Simulation summary

When Ba2AgLiTe2F2 (P-4m2) is calculated with SevenNet-l3i5 (machine-learned potential), the lowest optical phonon at the zone centre (negative if imaginary) is 42.32 cm⁻¹.

We ran SevenNet-0 (machine-learned potential) on Sr2MnF6 (Cmce) and found that its lowest optical phonon at the zone centre (negative if imaginary) is -86.09 cm⁻¹.

When Cd3Zn3SeTe5 (P3m1) is calculated with Stillinger-Weber (force field), the lowest optical phonon at the zone centre (negative if imaginary) is 27.26 cm⁻¹.

When LaZn3Al (I4mm) is calculated with PET-OMat-S (machine-learned potential), the lowest optical phonon at the zone centre (negative if imaginary) is 59.98 cm⁻¹.

In the lab, unstrained ZnSiO3 (amorphous) shows a refractive index of 1.65 (at 589 nm). When zinc metasilicate (Ibam) (+2% [001] uniaxial strain, lateral dimensions fixed) is calculated with GGA-PBEsol, the lowest optical phonon at the zone centre (negative if imaginary) is 37.27 cm⁻¹, the mean electronic relative permittivity is 2.749 and the long-wavelength refractive index (mean over directions) is 1.658.

We ran PET-OMAD-S (machine-learned potential) on BaYPd4 (F-43m) and found that its lowest optical phonon at the zone centre (negative if imaginary) is 53.57 cm⁻¹.

When CaPdSe2O6 (C2/c) is calculated with SevenNet-l3i5 (machine-learned potential), the lowest optical phonon at the zone centre (negative if imaginary) is 47.21 cm⁻¹.

When Na2LaSbSe4 (P2/m) is calculated with GGA-PBEsol, the lowest optical phonon at the zone centre (negative if imaginary) is 39.37 cm⁻¹.